DFT results

[r2SCAN] AlN (aluminum nitride), Hf_Al-B_Al, charge state -1, C1 symmetry (remark: the ground state's spin is unsure): mean distance from B to 3 N neighbours (for the defect's B) = 1.660 Å, net spin moment = 0 μB